DFT results

* non-crystalline Ga-Zn oxide of metal composition Ga:Zn = 1:2, Zn atom (bonded to 4 O; 3.30 Å from the defect) at an O vacancy holding two H (charge +2; as one H on metal and a hydroxyl; the missing O was bonded to 1 Ga and 3 Zn; nearest metals Zn at 1.7 Å, Zn at 2.0 Å, Zn at 2.9 Å, Ga at 3.0 Å and Zn at 3.1 Å): r2SCAN meta-GGA (remark: such values missed their lab check; a learned potential made the glass; includes a lasting rearrangement of the glass) ⁶⁷Zn quadrupole coupling C_Q (eQV_zz/h) -24.7 MHz, electric field gradient asymmetry parameter 0.36
* amorphous Ga-Zn oxide (Ga:Zn = 1:5), Zn atom (with a share of the trapped electrons; neighbours O at 2.02, 2.03 and 2.24 Å; nearest metal Zn at 2.45 Å; 3.75 Å from the defect) at interstitial H (charge -1; as a hydroxyl; nearest metals Ga at 2.4 Å, Zn at 2.6 Å, Zn at 2.7 Å, Zn at 2.8 Å and Zn at 2.8 Å): HSE06 on r²SCAN geometries (remark: such values missed their lab check; a learned potential made the glass; metals trap two of the electrons, and in HSE06 such forms are almost never as stable as charge +1; includes a lasting rearrangement of the glass) ⁶⁷Zn quadrupole coupling C_Q (eQV_zz/h) 22.2 MHz, electric field gradient asymmetry parameter 0.57
* non-crystalline In-Zn oxide of metal composition In:Zn = 1:5, Zn atom (bonded to 4 O at 1.98 to 2.07 Å), quenched sample no. 6, free of defects: r2SCAN meta-GGA (remark: such values missed their lab check; a learned potential made the glass) ⁶⁷Zn quadrupole coupling C_Q (eQV_zz/h) 19.8 MHz, electric field gradient asymmetry parameter 0.36
* non-crystalline In-Zn oxide of metal composition In:Zn = 1:3, Zn atom (neighbours O at 1.94, 1.96 and 2.00 Å; H at 1.62 Å; nearest metal Zn at 3.11 Å; 1.62 Å from the defect) at interstitial H (charge -1; as H on metal; nearest metals Zn at 1.6 Å, Zn at 1.9 Å, In at 2.2 Å, Zn at 3.0 Å and Zn at 3.1 Å): HSE06 on r²SCAN geometries (remark: such values missed their lab check; a learned potential made the glass; usually not the lowest form at this charge) ⁶⁷Zn quadrupole coupling C_Q (eQV_zz/h) -7.6 MHz, electric field gradient asymmetry parameter 0.83
* amorphous mixed oxide of indium, gallium and zinc in the atomic proportions 1:3:6, Zn atom (bonded to 4 O; 2.83 Å from the defect) at interstitial H (charge -1; as a hydroxyl; nearest metals Zn at 2.2 Å, Zn at 2.4 Å, Ga at 2.4 Å, Zn at 2.7 Å and Zn at 2.8 Å): LAK on r²SCAN geometries (remark: such values missed their lab check; a learned potential made the glass; metals trap two of the electrons, and in HSE06 such forms are almost never as stable as charge +1; includes a lasting rearrangement of the glass) ⁶⁷Zn quadrupole coupling C_Q (eQV_zz/h) 34.6 MHz